Simulation summary

r²SCAN + one-dimensional multiphonon theory with HSE06 coupling run on Si, tellurium-selenium pair (Te_Si–Se_Si), total spin moment of 1 μB in the +1 charge state and 0 μB in the 0 charge state (remark: depends on the cell's size; other routes probably dominate; such values missed their lab check badly, and real capture can be far faster) finished: electron capture cross-section σn at 300 K via direct multiphonon emission, defect charge q = +1 before capture = 1e-14 cm²